Computed values

cubic As3Ti4 (I-43d, cubic) was studied in r²SCAN, where its degree of elongation of the equilibrium particle shape equals 1, its flatness of the Wulff construction equals 1, its average surface energy γ_avg of the Wulff particle equals 1.346 J/m^2, its 5 nm particle formation energy equals -0.825 eV atom⁻¹ and its equilibrium crystal shape (ECS) sphericity Ψ equals 0.96.

orthorhombic BrCrTe (Pmmn, orthorhombic) was studied in r²SCAN+rVV10, where its enthalpy of formation equals -0.7 eV atom⁻¹.

Within r²SCAN, A15 Nb3Os is found to have a D_calc of 11.43 g/cm^3, an energy above the lowest-energy combination of other phases of -60 meV atom⁻¹, a cohesive energy of 7.16 eV atom⁻¹ and a density of states at the Fermi energy of 0.65 per eV per atom. Experiment gives Nb3Os (Pm-3n) a density of 11.59 g/cm³.

monoclinic BaBi3 (C2/m, monoclinic) was studied in r²SCAN, where its cell volume per atom equals 38 Å^3/atom.

Within r²SCAN+rVV10, against HSE06's band edges, a Na-on-Hg substitution (NaHg) in orthorhombic Hg2MgS3 (Imm2, orthorhombic) is found to have a deepest defect level measured from the nearest band edge of 0.18 eV, a defect donor level below the conduction band edge of 1.35 eV and an EA − EV of the dopant of 0.18 eV.

Within r²SCAN, cubic PdSc (Pm-3m, cubic) (no spin) is found to have a D_calc of 7.03 g/cm^3, a cohesive energy of 4.97 eV atom⁻¹ and a density of states at the Fermi energy of 0.597 per eV per atom.

Within r²SCAN, monoclinic CdCu4S7Si2 (Cc, monoclinic) is found to have an enthalpy of formation of -0.6 eV atom⁻¹.

Within r²SCAN, Fe2MoAl (Fm-3m) is found to have a cell volume per atom of 13 Å^3/atom.

Within r²SCAN, monoclinic Bi2O2Sr2Te3 (C2/m, monoclinic) is found to have a tensile modulus of 41 GPa.

rhombohedral ordered Hf0.25Zr0.75N (R-3m, rhombohedral) was studied in r²SCAN, where its surface energy γ of the lowest-energy face in its most stable termination at the nitrogen-rich limit equals 1.53 J/m^2.

Within r²SCAN+rVV10, the (110) surface of Bi3SiS6 (Cmc21) is found to have an ionization potential of 5.4 eV.

monoclinic As2H4NO7Sc (P21/c, monoclinic) was studied in HSE06, where its magnetic moment per atom equals 0.0 μB per atom.

Within r²SCAN, γ-As2Rh2Sr is found to have an enthalpy of formation of -0.9 eV atom⁻¹.

Within r²SCAN, orthorhombic CoGdSi2 (Cmcm, orthorhombic) is found to have a largest atomic magnetic moment of 7.08 Bohr magnetons, a spontaneous magnetization of 0.00 T, a magnitude of the spin polarisation of the Fermi-level density of states of 0.00 % and a magnetic energy difference ΔE = E_other − EFM (lowest-energy other order) of -12 meV per magnetic atom.

tetragonal GeHoTi (P4/nmm, tetragonal) (no spin) was studied in r²SCAN, where its enthalpy of formation equals -0.8 eV atom⁻¹.

Within r²SCAN, monoclinic CuLa2Si2 (C2/m, monoclinic) (remark: the magnetic order is undecided) is found to have a largest atomic magnetic moment of 0.15 Bohr magnetons, a spontaneous magnetization of 0.06 T and a magnitude of the spin polarisation of the Fermi-level density of states of 7 %.

Within HSE06, orthorhombic Bi2S2Se (Pnma, orthorhombic) is found to have a cell volume per atom of 27 Å^3/atom.

Within r²SCAN+rVV10, interstitial B (B_i) in monoclinic Hg2Se3Zn (Cc, monoclinic) is found to have an interstitial boron binding energy of -2.58 eV, an excess volume of the cell with one added B atom over the pristine cell of 15.3 Å3 and a change in the cell's net magnetic moment due to a single boron interstitial of 0.00 Bohr magnetons.

Sc11W12MoO48 (P2/m) was studied in r²SCANh, where its calculated electronic band gap equals 1.2 eV.

the triclinic I4Pt4Te3 (011) surface (P-1, triclinic) was studied in r²SCAN+rVV10, where its depth of the conduction band minimum below the vacuum level in semilocal DFT equals 4.70 eV and its ionization energy (IE) calculated with a semilocal XC functional equals 5.38 eV.

MgIn2GeN4 (Pmn21) was studied in r²SCAN+rVV10, where its cell volume per atom equals 13 Å^3/atom.

Within the study of doping limits (r²SCAN, against HSE06's band edges), orthorhombic AsO5Sb (P212121, orthorhombic) is found to have an upper limit of the Fermi level under n-type doping, measured down from the CBM of -1.15 eV and a p-type Fermi-level pinning energy above the valence-band maximum of 1.33 eV.

tetragonal Mg4O5V (I4/m, tetragonal) was studied in r²SCAN+rVV10 (remark: or more), where its mh* along the heaviest direction equals 50 m_0.

the hexagonal FeGa2Hf6 (11-20) surface (P-62m, hexagonal) (no spin) was studied in PBEsol, where its surface energy equals 1.9 J/m^2.

Within the study of a defect (r²SCAN, against HSE06's band edges, with one trapped carrier's self-interaction removed), In on Ti's site in Sr4Ti3O10 (I4/mmm) is found to have a defect formation energy E_f (EF at midgap, most favorable chemical potentials) of 0.73 eV.

monoclinic F10O2Te2Xe (P21/c, monoclinic) was studied in DD-RSH-CAM with spin-orbit coupling, where its calculated electronic band gap equals 7.2 eV.

Within r²SCAN, cubic EuH6NaOs (F-43m, cubic) is found to have a G of 30 GPa and a tensile modulus of 75 GPa.

La3FeO6 (Cmc21) was studied in r²SCAN+U, where its B0 equals 123 GPa.

Within HSE06, BTe (P63/mmc) is found to have a calculated electronic band gap of 1.6 eV.

Within r²SCAN+rVV10, the tetragonal Mo2NaO6Sr (001) surface (P4/mmm, tetragonal) is found to have a surface energy of 1.4 J/m^2.

hexagonal BaIn3Pd2 (P6/mmm, hexagonal) was studied in r²SCAN, where its cell volume per atom equals 24 Å^3/atom.

Within r²SCAN+rVV10, orthorhombic In2Se2SrTe2 (Cccm, orthorhombic) is found to have a B0 of 28 GPa.